Crystal & Space group & System & Method & Remark & ¹⁷O isotropic hyperfine coupling constant [MHz] & Uniaxial hyperfine constant b of the oxygen-17 nucleus (A∥ = a + 2b) [MHz] \\
\hline
alpha-quartz SiO2 & P3221 & interstitial Pt, charge -1, spin 1/2, about C1 symmetry, nucleus: O with 2 Si at 1.61 to 1.64 Å, 3.12 Å from the atom with the most spin & r²SCAN on HSE06 geometries & this charge is never the stable one; in a test radical the isotropic part was over 25% off the all-electron value & -38.8 & -3.02 \\
o-HfO$_{2}$ & Pca2$_{1}$ & $\mathrm{v_{Hf}}$–$\mathrm{v_{O}}$ center, charge -1, spin 1/2, on the O site with 3 Hf at a mean 2.10 Å, about C1 symmetry, nucleus: O with 3 Hf at 2.09 to 2.10 Å, 2.71 Å from the atom with the most spin & r²SCAN on HSE06 geometries & this charge is never the stable one; the electron may be partly the host's own; in a test radical the isotropic part was over 25% off the all-electron value & -6.53 & -4.39 \\